We ran r²SCAN+rVV10 on a-As0.05Te0.49Se0.46 (remark: a learned potential made the glass) and found that its density is 5.131 g/cm³, its Young's modulus is 17.7 GPa, its mean coordination is 2.20, its mean bond length is 2.609 Å and its formation energy is 0.0941 eV/atom. When a-Ge–Te–S (10 at.% Ge, 70 at.% Te and 20 at.% S) is calculated with r²SCAN+rVV10 (remark: a learned potential made the glass), the density is 5.056 g/cm³, the Young's modulus is 18.8 GPa, the mean coordination is 2.36, the mean bond length is 2.635 Å and the formation energy is 0.0192 eV/atom. We ran r²SCAN+rVV10 on amorphous Ge18Si6S44Te32 (remark: a learned potential made the glass) and found that its density is 3.773 g/cm³, its Young's modulus is 17.8 GPa, its mean coordination is 2.52, its mean bond length is 2.379 Å and its formation energy is -0.213 eV/atom. When Co0.72Fe0.08Nb0.08B0.12 metallic glass is calculated with DFT (r2SCAN) (remark: a learned potential made the glass), the density is 8.477 g/cm³, the mean coordination is 12.3, the mean bond length is 2.495 Å and the formation energy is 0.0413 eV/atom.